| Formula | Space group | System | Functional | Remark | Classical barrier to hole trapping by the defect in charge state +3, from configuration-coordinate curves [eV] |
|---|---|---|---|---|---|
| monoclinic HfO2 | P21/c | interstitial Rh, net spin 1 μB at charge +4 and 0 μB at charge +3 | DFT (r2SCAN) | an unsure charge correction; one charge would lose its carrier to a band; the host also self-traps holes; such barriers missed their lab check, and real ones can be far lower | 0.28 |